DFT results

compound	system	functional	remark	quadrupole coupling C_Q of ⁷¹Ga [MHz]
amorphous 1:4:1 indium-gallium-zinc oxide	Ga atom (bonded to 4 O; 3.90 Å from the defect) at an O vacancy holding two H (charge +2; as one H on metal and a hydroxyl; the missing O was bonded to 3 Ga and 1 Zn; nearest metals Ga at 1.8 Å, Ga at 2.0 Å, Ga at 2.4 Å, Zn at 2.7 Å and Ga at 3.5 Å)	HSE06 on r²SCAN geometries	such values missed their lab check; a learned potential made the glass	7.9
amorphous 3:2:1 indium-gallium-zinc oxide	Ga atom (bonded to 5 O at 1.87 to 2.01 Å), pristine, quenched model 8	LAK on r²SCAN geometries	such values missed their lab check; a learned potential made the glass	-7.6
amorphous gallium zinc oxide with an atomic Ga:Zn ratio of 2:1	Ga atom (bonded to 4 O; 3.21 Å from the defect) at an O vacancy with one H 3.0 Å away (charge -1; as H on metal; the missing O was bonded to 2 Ga and 2 Zn; the metals nearest to the vacant site are Ga at 1.1 Å, Ga at 1.7 Å, Zn at 2.5 Å, Ga at 3.2 Å and Zn at 3.4 Å)	HSE06 on r²SCAN geometries	such values missed their lab check; a learned potential made the glass; metals trap two of the electrons; includes a lasting rearrangement of the glass	15.0
amorphous gallium zinc oxide with an atomic Ga:Zn ratio of 5:1	Ga atom (bonded to 5 O at 1.84 to 2.12 Å), pristine, quenched model 5	LAK on r²SCAN geometries	such values missed their lab check; a learned potential made the glass	-23.8